DFT results

CoPdSi2Zr [F222] (ordered F222 structure) was studied in r2SCAN, where its density equals 7.164 g/cm³, its average nearest-neighbour interatomic distance equals 2.398 Å, its unit-cell parameter a equals 5.390 Å, its lattice parameter b equals 9.984 Å and its lattice parameter c equals 16.16 Å. Ge2Mo3SiZr3 [P-62m] was studied in r2SCAN, where its density equals 7.890 g/cm³, its average nearest-neighbour interatomic distance equals 2.654 Å, its unit-cell parameter a equals 7.147 Å, its lattice parameter c equals 3.496 Å and its average of the 12 shortest interatomic distances from the Mo site equals 2.912 Å. Within r2SCAN+rVV10, ordered BiGaSe1.5Te1.5 [R3m] is found to have a density of 6.942 g/cm³, an average nearest-neighbour interatomic distance of 2.816 Å, a unit-cell parameter a of 4.057 Å, a lattice parameter c of 59.26 Å and an average of the 6 shortest interatomic distances from the Ga site of 2.792 Å. Al3NiPtZnZr3 [P-6] was studied in r2SCAN, where its density equals 7.322 g/cm³, its average nearest-neighbour interatomic distance equals 2.609 Å, its unit-cell parameter a equals 6.662 Å, its lattice parameter c equals 3.976 Å and its average of the 9 shortest interatomic distances from the Zn site equals 2.763 Å. Within PBEsol, Ag3Cu4Ru [P2/m] is found to have a density of 10.27 g/cm³, an average nearest-neighbour interatomic distance of 2.606 Å, a unit-cell parameter a of 4.744 Å, a lattice parameter b of 2.633 Å, a lattice parameter c of 8.895 Å and a conventional-cell β of 98.96 deg. Within r2SCAN, Br3RbTa [P6_3/mmc] is found to have a density of 5.575 g/cm³, an average nearest-neighbour interatomic distance of 2.869 Å, a unit-cell parameter a of 8.117 Å, a lattice parameter c of 5.284 Å and an average of the 6 shortest interatomic distances from the Ta site of 2.704 Å. Ti3Pb [I4/mmm] was studied in r2SCAN, where its density equals 7.857 g/cm³, its average nearest-neighbour interatomic distance equals 2.888 Å, its unit-cell parameter a equals 4.084 Å, its lattice parameter c equals 8.891 Å and its average of the 12 shortest interatomic distances from the Pb site equals 2.975 Å. Within r2SCAN, Ag4Ba2Ge3In [P-4m2] is found to have a density of 7.208 g/cm³, an average nearest-neighbour interatomic distance of 2.860 Å, a unit-cell parameter a of 4.621 Å, a lattice parameter c of 11.21 Å and an average distance from the Ge site to its first coordination shell of 2.716 Å. Ni4PdAgIn6 [P2/m] was studied in r2SCAN, where its density equals 8.486 g/cm³, its average nearest-neighbour interatomic distance equals 2.661 Å, its unit-cell parameter a equals 5.332 Å, its lattice parameter b equals 8.886 Å, its lattice parameter c equals 5.363 Å and its conventional-cell β equals 118.8 deg. YPd2In3 [P6/mmm] was studied in r2SCAN, where its density equals 8.437 g/cm³, its average nearest-neighbour interatomic distance equals 2.861 Å, its unit-cell parameter a equals 5.762 Å, its lattice parameter c equals 4.424 Å and its average of the 8 shortest interatomic distances from the In site equals 2.824 Å. Ag3F3O3S [R3] was studied in r2SCAN, where its density equals 4.645 g/cm³, its average nearest-neighbour interatomic distance equals 1.901 Å, its unit-cell parameter a equals 6.126 Å, its lattice parameter c equals 15.20 Å and its average of the 3 shortest interatomic distances from the S site equals 1.447 Å. O8PbS2 [C2/m] was studied in r2SCAN+rVV10, where its density equals 4.627 g/cm³, its average nearest-neighbour interatomic distance equals 1.539 Å, its unit-cell parameter a equals 9.972 Å, its lattice parameter c equals 4.871 Å, its conventional-cell β equals 104.3 deg and its average of the 6 shortest interatomic distances from the Pb site equals 2.212 Å.